{"formula": "orthorhombic Ag2O3(010) covered by pyrite-type CuS2(100)", "xc": "r2SCAN+rVV10", "shortest nearest-neighbour distance across the interface [Å]": 1.48, "dipole potential step across the interface [eV]": -1.04}
{"formula": "a-SiO2/largely crystalline HfO2 with a dipole layer of mixed oxide, 75% Na plus 25% Ti", "xc": "r2SCAN with HSE06's opening", "remark": "a learned potential made the glass", "calculated slab bandgap [eV]": 4.389}
{"formula": "tetragonal HgCdTe2(001) [zincblende (100)] covered by cubic CaTe(100)", "xc": "r2SCAN+rVV10", "work per unit area to separate the interface into two free surfaces [J m⁻²]": 0.55, "shortest nearest-neighbour distance across the interface [Å]": 3.23, "dipole potential step across the interface [eV]": -0.58}
{"formula": "cubic ZnSe(110)/fluorite CaF2(110) stack", "xc": "r2SCAN+rVV10 with HSE06 band edges", "valence-band edge of ZnSe above that of CaF2 [eV]": 4.75, "conduction-band edge of ZnSe above that of CaF2 [eV]": -2.41}
{"formula": "SiGe(110) contacted by VB2", "xc": "r2SCAN with HSE06 band edges", "remark": "this method failed its lab check", "Schottky barrier to the conduction band [eV]": 0.61, "Schottky barrier to the valence band [eV]": 0.42}
{"formula": "Pm-3m LuMg(110) on Fm-3m Rb2O(111)", "xc": "r2SCAN+rVV10", "remark": "this method failed a lab check: work of separation", "work per unit area to separate the interface into two free surfaces [J m⁻²]": 0.33}
{"formula": "CoAl(110)/Mo-terminated Mo3Si(001)", "xc": "r2SCAN+rVV10", "reversible work per unit area to separate the interface into two free surfaces [J m⁻²]": 3.64, "adhesion energy W_ad (capped at twice the metal's surface energy) [J m⁻²]": 3.64, "θ_c [°]": 69, "vertical distance across the interface [Å]": 1.56}
{"formula": "monoclinic Ir4Si5(100) on top of rhombohedral RbSmO2(0001)", "xc": "r2SCAN+rVV10 with HSE06 band edges", "remark": "this method failed a lab check: a barrier's change between two metals on one substrate; 4f levels left out", "Schottky barrier to the conduction band [eV]": 4.19, "Schottky barrier to the valence band [eV]": 0.69}
{"formula": "amorphous Sn2Ta2O9 on GaN", "xc": "r2SCAN with hybrid band edges", "remark": "a learned potential made the glass; this method failed a lab check: barrier for electrons", "conduction-edge offset (barrier for electrons) [eV]": 0.24}
{"formula": "Mg(0001)/single-layer MoTe2", "xc": "r2SCAN+rVV10", "unrelaxed work of separation W_sep [J m⁻²]": 0.371, "out-of-plane spacing between the 2D layer and the electrode [Å]": 3.113, "WF of the contact [eV]": 3.944, "shift of the vacuum level caused by the 2D overlayer [eV]": 0.236}
{"formula": "rhombohedral AlF3(01-12)/cubic PbSe(100) stack", "xc": "r2SCAN+rVV10 with HSE06 band edges", "valence-band edge of AlF3 above that of PbSe [eV]": -9.18}
{"formula": "monoclinic HfZrO4(001) [ferroelectric hafnia (100)] covered by β-W(100)", "xc": "r2SCAN+rVV10", "shortest nearest-neighbour distance across the interface [Å]": 1.99, "dipole potential step across the interface [eV]": 0.94}
{"formula": "amorphous La0.5Tb0.5O1.09N0.27/Si heterojunction", "xc": "dielectric-dependent PBE0", "remark": "a learned potential made the glass; this method failed its lab check; 4f levels left out", "calculated electronic band gap of the insulating layer [eV]": 3.416}
{"formula": "amorphous Ti0.7Si0.3O1.22N0.52/4H-SiC heterojunction", "xc": "r2SCAN with hybrid band edges", "remark": "a learned potential made the glass; this method failed a lab check: barrier for electrons", "conduction-edge offset (barrier for electrons) [eV]": -0.342}
{"formula": "InGaP2(110) contacted by TaPd3", "xc": "r2SCAN with HSE06 band edges", "remark": "this method failed its lab check", "Schottky barrier to the conduction band [eV]": 0.79, "Schottky barrier to the valence band [eV]": 0.95}
{"formula": "tetragonal Ga2Te5(100) covered by rhombohedral Ba2NF(0001)", "xc": "r2SCAN+rVV10", "work per unit area to separate the interface into two free surfaces [J m⁻²]": 0.41, "shortest nearest-neighbour distance across the interface [Å]": 3.05, "dipole potential step across the interface [eV]": -1.91}
{"formula": "amorphous Lu0.7Al0.3O1.5/4H-SiC heterojunction", "xc": "r2SCAN", "remark": "a learned potential made the glass", "ρ (insulator) [g/cm³]": 7.566, "ε_inf (insulator)": 3.361}
{"formula": "orthorhombic W2C(010) covered by orthorhombic Ta5B6(010)", "xc": "r2SCAN+rVV10", "shortest nearest-neighbour distance across the interface [Å]": 1.62}
{"formula": "Cu(111)/rutile-type GeO2(101)", "xc": "r2SCAN+rVV10", "vertical distance across the interface [Å]": 1.24}
{"formula": "NiAl(110)/Mo2C(101)", "xc": "r2SCAN+rVV10", "vertical distance across the interface [Å]": 1.90}
{"formula": "Ge(110) contacted by WSi2", "xc": "r2SCAN", "specific interfacial energy [J m⁻²]": 1.81}
{"formula": "I4/mmm Hf3Te2(001) on P42/nmc HfO2(001)", "xc": "r2SCAN+rVV10 with HSE06 band edges", "remark": "this method failed a lab check: a barrier's change between two metals on one substrate", "Schottky barrier to the conduction band [eV]": 2.10, "Schottky barrier to the valence band [eV]": 4.21}
{"formula": "hexagonal La(0001) on top of enargite-type Cu3PSe4(010)", "xc": "r2SCAN+rVV10 with HSE06 band edges", "remark": "this method failed a lab check: a barrier's change between two metals on one substrate", "Schottky barrier to the conduction band [eV]": 0.38, "Schottky barrier to the valence band [eV]": 0.70}
{"formula": "InAs(100) contacted by Nb3Sn", "xc": "r2SCAN with HSE06 band edges", "remark": "this method failed its lab check", "Schottky barrier to the conduction band [eV]": -0.33, "Schottky barrier to the valence band [eV]": 0.58}
{"formula": "cubic ScAuSn(110) covered by orthorhombic BaAu2P4(001)", "xc": "r2SCAN+rVV10", "shortest nearest-neighbour distance across the interface [Å]": 2.54}
{"formula": "amorphous Al2O3 with a crystalline VWN2 metal gate, interfacial oxygen 2 nm⁻²", "xc": "r2SCAN", "remark": "a learned potential made the glass", "work function of the separated electrode [eV]": 4.752, "unrelaxed work of separation [J m⁻²]": 2.695}
{"formula": "δ-ZnCl2(010) covered by tetragonal Bi2O2Se(101)", "xc": "r2SCAN+rVV10", "work per unit area to separate the interface into two free surfaces [J m⁻²]": 0.59, "shortest nearest-neighbour distance across the interface [Å]": 1.92, "dipole potential step across the interface [eV]": -2.48}
{"formula": "Ni(001)/MgAl2O4(001)", "xc": "r2SCAN+rVV10 with HSE06 band edges", "Schottky barrier to the conduction band [eV]": 3.31}
{"formula": "Al0.9375Ga0.0625As0.6875P0.3125/GaAs heterojunction, pseudomorphic on GaAs(001)", "xc": "HSE06 with spin–orbit coupling", "conduction-band edge of GaAs above that of Al0.9375Ga0.0625As0.6875P0.3125 [eV]": 0.028, "valence-band edge of Al0.9375Ga0.0625As0.6875P0.3125 above that of GaAs [eV]": -0.648, "calculated band gap E_g of Al0.9375Ga0.0625As0.6875P0.3125 [eV]": 1.924, "calculated band gap E_g of GaAs [eV]": 1.304}
{"formula": "trigonal SrMg2N2(0001)/tetragonal CdAs2(100) stack", "xc": "r2SCAN+rVV10 with HSE06 band edges", "valence-band edge of SrMg2N2 above that of CdAs2 [eV]": -0.64, "conduction-band edge of SrMg2N2 above that of CdAs2 [eV]": 1.39}
{"formula": "Pt(001)/Ta3N5(110)", "xc": "r2SCAN+rVV10 with HSE06 band edges", "Schottky barrier to the conduction band [eV]": 0.93}
{"formula": "Si(111) contacted by Sc3Si5, with Te segregated at the interface", "xc": "r2SCAN with HSE06 band edges", "remark": "this method failed its lab check", "Schottky barrier to the conduction band [eV]": 0.20, "Schottky barrier to the valence band [eV]": 0.92}